At the phonons alone in r2SCAN, at 300 K level, rock-salt YSb in Fm-3m shows an electron λ_mfp (300 K, r2SCAN) of 33.6 nm.